DFT-PBEsol predicts that ZrTaTi2Si4 (Pmmm, No. 47) has a density of states within about 0.2 eV of the Fermi level of 0.576 states/eV per atom.

DFT-PBE gives InBSF4 (F-43m, No. 216) (remark: doubtful) a density of states within about 0.2 eV of the Fermi level of 0.094 states/eV per atom.

r2SCAN+rVV10 predicts that VSiC2 (P63mc, No. 186) (-2.25% [1-100] uniaxial strain, lateral dimensions fixed) has a density of states within about 0.2 eV of the Fermi level of 0.456 states/eV per atom.

DFT-PBE predicts that Hf3Zr4Pb (Pmm2, No. 25) has a density of states within about 0.2 eV of the Fermi level of 0.969 states/eV per atom.

DFT-PBE predicts that body-centered cubic Nb has a density of states within about 0.2 eV of the Fermi level of 1.545 states/eV per atom, a mean Fermi velocity of 5.512 10⁵ m/s and an energy relative to the P6/mmm structure of -200.7 meV/atom.

PBE+D3(BJ) gives TaMoS2Se2 (P-6m2, No. 187) (ε_biax = -1.2% in the (0001) plane) a density of states within about 0.2 eV of the Fermi level of 0.448 states/eV per atom, an energy relative to the unstrained cell of 4.323 meV/atom and a mean in-plane stress, positive in tension of -3.007 GPa.

DFT-PBEsol predicts that Heusler Co2FeIn (Fm-3m, No. 225) (remark: doubtful) has a density of states within about 0.2 eV of the Fermi level of 0.341 states/eV per atom and a spin polarisation near the Fermi level of 23.91 %.

DFT (r2SCAN) gives Co3Ni4Cu3 (P3m1) (+1% biaxial strain in the (0001) plane) a density of states within about 0.2 eV of the Fermi level of 0.756 states/eV per atom, a spin polarisation near the Fermi level of -59.34 %, a largest spin moment on one atom of 2.026 μB, an energy relative to the unstrained cell of 3.087 meV/atom and a mean in-plane stress, positive in tension of 4.295 GPa.

DFT-PBE gives HfVSi4 (Amm2) (+4.5% shear strain between [100] and [010]) a density of states within about 0.2 eV of the Fermi level of 0.585 states/eV per atom, an energy relative to the unstrained cell of 9.245 meV/atom and a shear stress of 4.538 GPa.

DFT-PBEsol gives Ni4AlAs3 (P-6m2, No. 187) (-1.5% [0001] uniaxial strain) a density of states within about 0.2 eV of the Fermi level of 0.535 states/eV per atom, an energy relative to the unstrained cell of 1.656 meV/atom and a uniaxial stress, positive in tension of -2.701 GPa.

TPSS predicts that W4Cr2CN (P-3m1, No. 164) (remark: doubtful) has a density of states within about 0.2 eV of the Fermi level of 0.701 states/eV per atom.

DFT-PBEsol gives ZrHf2C2Si (P3m1) a density of states within about 0.2 eV of the Fermi level of 0.261 states/eV per atom.

PW91 gives Zr2Ni2Ge3Si (Pm, No. 6) (sheared by +1.8% between the [100] and [010] axes) a density of states within about 0.2 eV of the Fermi level of 0.310 states/eV per atom.

r2SCAN+D3(BJ) gives Hf3S2Se3Te (P3m1) (-1.2% biaxial strain in the (0001) plane) a density of states within about 0.2 eV of the Fermi level of 0.125 states/eV per atom, an energy relative to the unstrained cell of 3.515 meV/atom and a mean in-plane stress, positive in tension of -1.654 GPa.

DFT-PBE gives Pd4GeTi (P-6m2, No. 187) a density of states within about 0.2 eV of the Fermi level of 0.731 states/eV per atom.

DFT-PBEsol predicts that PtIn2 (Fm-3m, No. 225) (at p = 2 GPa) has a density of states within about 0.2 eV of the Fermi level of 0.373 states/eV per atom and a mean Fermi velocity of 11.53 10⁵ m/s.

DFT-PBEsol gives hcp Hf (P63/mmc, No. 194) (-1% [11-20] uniaxial strain) a density of states within about 0.2 eV of the Fermi level of 0.805 states/eV per atom and a mean Fermi velocity of 3.915 10⁵ m/s.

DFT (r2SCAN) predicts that SnZr2CGe2 (I-4m2, No. 119) (ε_biax = -1.5% in the (001) plane) has a density of states within about 0.2 eV of the Fermi level of 0.392 states/eV per atom and a mean in-plane stress, positive in tension of -1.140 GPa.

DFT (LDA) predicts that ScAl2 (Fd-3m, No. 227) (fixed YAl2 cell) has a density of states within about 0.2 eV of the Fermi level of 0.639 states/eV per atom.

DFT-PBE predicts that CdSiSb2 (P4/mmm, No. 123) has a density of states within about 0.2 eV of the Fermi level of 0.460 states/eV per atom.

DFT-PBE gives W2IrNi (Pmmm, No. 47) a density of states within about 0.2 eV of the Fermi level of 0.720 states/eV per atom and a mean Fermi velocity of 3.836 10⁵ m/s.

DFT-PBE predicts that a nanosheet of NbSe2 has a density of states within about 0.2 eV of the Fermi level of 0.909 states/eV per atom and a mean in-plane Young's modulus of the sheet of 77.69 N/m.

DFT-PBE gives La2MnAlO6 (R-3) a density of states within about 0.2 eV of the Fermi level of 0.304 states/eV per atom, a spin polarisation near the Fermi level of 100 % and a largest spin moment on one atom of 3.571 μB.

DFT-PBEsol gives WMoN2 (P3m1, No. 156) (+3.6% [11-20] uniaxial strain) a density of states within about 0.2 eV of the Fermi level of 0.353 states/eV per atom, an energy relative to the unstrained cell of 20.00 meV/atom and a uniaxial stress, positive in tension of 17.46 GPa.